DFT-PBEsol predicts that the (10-10) surface plane of Ru-Co-Cu compound RuCoCu in P-3m1 (thickness t = 4.5 Å) has a surface energy of 2.59 J m⁻².

DFT-r2SCAN predicts that bcc Fe has a near-Fermi-level density of states (DOS, window half-width ≈ 0.4 eV) of 0.773 states/eV per atom, a near-EF spin polarization of -33.70 % and a largest atomic spin magnetic moment of 2.679 Bohr magnetons. When it is measured, the ordered moment is 2.18 μB (for Fe, spin moment, 3d plus 4s, neutron diffraction).

DFT-HSE06 gives Ga-site Cd (CdGa) in Ba-Zn-Ga compound BaZn3Ga4 in P4/mmm (sublattice concentration 1/16) (remark: doubtful: it includes the strain energy of another functional's geometry) a substitution energy of 0.34 eV.

DFT-PBEsol gives Li substituting for Pd (next to 2 Mn, 2 Ni and 8 Pd) in MnPd6Ni in P4/mmm (1 in 24) a substitution energy of -0.53 eV.

DFT-r2SCAN predicts that the Ru-Cu-Al compound Ru3CuAl6 in Amm2 has an E_form of -0.61 eV atom⁻¹.

DFT-PBEsol gives Ni-site Hf (HfNi) in β-NiAl (sublattice concentration 1/16) a near-Fermi-level density of states (DOS, window half-width ≈ 0.4 eV) of 0.544 states/eV per atom.

SevenNet-l3i5 (machine-learned potential) gives the Cr-Ga compound Cr4Ga in I4/m a modulus of rigidity (Hill average) of 37.96 GPa, a modulus of elasticity (Hill average) of 106.0 GPa, an elastic stiffness c11 of 244.8 GPa, an elastic stiffness c12 of 130.3 GPa, an elastic stiffness c13 of 148.2 GPa and an elastic stiffness c33 of 197.6 GPa.

HISS gives the (001) surface plane of hafnium boride HfB in Cmcm (thickness t = 9.6 Å) a vacuum work function of 3.22 eV.

DFT-r2SCAN predicts that Mg-site Sn (SnMg) (site 1 of 2) in Mg-W-Pt compound Mg3WPt12 in P4/mmm (sublattice concentration 1/6) (remark: doubtful) has a substitution energy of 0.70 eV.

DFT-PBEsol predicts that V7Ge in I4/mmm has a near-Fermi-level density of states (DOS, window half-width ≈ 0.4 eV) of 1.244 states/eV per atom.

DD-r²SCANH predicts that a neutral Al vacancy (VAl) (site 2 of 4) in scandium gallium aluminum nitride Sc2GaAl5N8 in Cm (cell size N_atoms = 64) (remark: doubtful) has a theoretical largest gap near EF of 2.131 eV.

HSE12s predicts that the KBiSSe (11-20) surface in R3m (thickness t = 4.2 Å) has a theoretical band-gap energy of 2.90 eV.